* Zn₄MoN₄ (P1): DFT-r2SCAN volume per atom 12.6 Å³ per atom
* CoNiCu3 (R-3m): DFT-r2SCAN shear elastic modulus 72 GPa, Young's modulus 191 GPa
* Ag₂BiIO₆(001) surface (C2/m): r2SCAN+rVV10 surface energy γ 0.87 J/m²
* ZrV₂O₅ (P2₁/c): r2SCAN+U formation energy per atom -2.97 eV/atom
* MgAu2S2 (I41/a): r2SCAN+rVV10 ρ_calc 5.72 g/cm³, energy above the convex hull of competing phases 242 meV per atom, E_coh per atom 3.59 eV/atom
* Mn₂FeSbO₆ (R3): r2SCAN+U formation energy per atom -1.87 eV/atom
* TaPtTe3 (C2/m): r2SCAN+rVV10 ρ_calc 9.66 g/cm³, energy above the convex hull of competing phases 79 meV per atom, E_coh per atom 4.78 eV/atom, density of states at the Fermi energy 0.41 per eV per atom
* PBr₅ (P4/nmm): DFT-HSE06 calculated band-gap energy 2.94 eV
* V₂MoO₆ (Cm): r2SCAN+U volume per atom 13.7 Å³ per atom
* Na5PI2 (R-3m), (10-11) surface: DFT-r2SCAN surface energy γ 0.23 J/m²
* Tl₂In₂Se₃ (P2₁/c): a learned potential, at 300 K with vibrations, on a structure that the potential relaxed and DFT didn't volume at room temperature from a machine-learned potential including vibrational effects 29.40 Å³ per atom
* PdPt₂Au (P2/m): DFT-r2SCAN volume per atom 15.7 Å³ per atom
* CaV4CoInSi (Pmma): PET-OMat, harmonic, on a structure that the potential relaxed and DFT didn't minimum optical mode frequency at Γ from a machine-learning force field (MLFF, imaginary modes negative) 14 cm-1, highest zone-centre mode wavenumber from an ML force field neglecting LO/TO splitting 431 cm-1, MLIP-predicted frequency of the softest cell-doubling mode (negative for an unstable mode) -37 cm-1, frequency of the most unstable phonon mode with a machine-learned interatomic potential (negative, or 0 if all modes are stable) -37 cm-1, maximum phonon frequency (machine-learning potential) 435 cm-1
* In₂WO₆ (P4₂/mnm): DFT-r2SCAN volume per atom 12.3 Å³ per atom
* Y₂MgO₄ (P6₃/mmc): DFT-r2SCAN magnetization M 0.00 μ_B/atom
* Mn₂BeSi₃ (P4mm): DFT-r2SCAN volume per atom 10.5 Å³ per atom
* Ag2Nb2S5 (Pmc21): r2SCAN+rVV10 calculated band-gap energy 0.35 eV
* RbLiS (P4/nmm): DFT-r2SCAN ρ_calc 2.92 g/cm³, energy above the convex hull of competing phases -28 meV per atom, E_coh per atom 3.14 eV/atom
* berlinite (AlPO₄) (P3₁21): diffusion Monte Carlo on cohesion (with LDA's fixed nodes, against r2SCAN) ΔE_coh (DMC − DFT) -0.01 eV/atom
* NiP(001) surface (Pbca): PET-MAD, on structures that it relaxed and DFT didn't (remark: on (001), next to P) MLIP energy of adjacent coadsorbed H₂ fragments (MLIP-relaxed structures) -0.44 eV
* SrGa2GeN4 (P6122): DFT-r2SCAN formation energy per atom -0.49 eV/atom
* In₂RuO₅ (Pnma): DFT-r2SCAN calculated band-gap energy 0.35 eV
* ErYO₂(SeO₄) (Cc): r2SCAN+rVV10 (remark: 4f levels left out) calculated band-gap energy 3.65 eV
* LaCoC₂ (Amm2): the RPA on formation and cohesion (on r2SCAN's orbitals) (remark: from ferromagnetic hcp Co) RPA formation energy -0.28 eV/atom
* Ba3Ca4Gd3Lu3NiTe12 (R3): DFT-r2SCAN incompressibility 34 GPa
* Cs₃Sb₂Br₉ (P3̄m1): HSEsol calculated Eg^dir 2.36 eV, bandgap calculated with spin–orbit coupling (SOC) 2.18 eV, ρ_calc 4.35 g/cm³, energy above the convex hull of competing phases -30 meV per atom; vs experimental value: optical gap = 2.3 eV (trigonal), band gap = 2.36 eV (trigonal)
* FeGaAlRhO₆ (P3m1): DFT-HSE06 magnetization M 0.00 μ_B/atom
* ordered FeGa₁.₅Al₂.₅ (R3̄m): DFT-r2SCAN ρ_calc 4.41 g/cm³, energy above the convex hull of competing phases 117 meV per atom, E_coh per atom 3.63 eV/atom, density of states at the Fermi energy 0.27 per eV per atom
* Cu₄O (C2/c): DFT-r2SCAN ρ_calc 8.04 g/cm³, E_coh per atom 3.92 eV/atom, density of states at the Fermi energy 0.30 per eV per atom
* ZnNi₂ZrO₅ (Pmma): r2SCAN+U maximum on-site magnetic moment 1.65 μ_B, magnetization 0.00 T, energetic preference for ferromagnetism over the lowest-lying alternative ordering -109 meV per magnetic atom
* C₁₃Bi₂₄ (P3̄): r2SCAN+rVV10 calculated band-gap energy 0.00 eV
* Nb2VTe4 (P21/m), (20-1) surface: r2SCAN+rVV10 surface energy γ 0.65 J/m²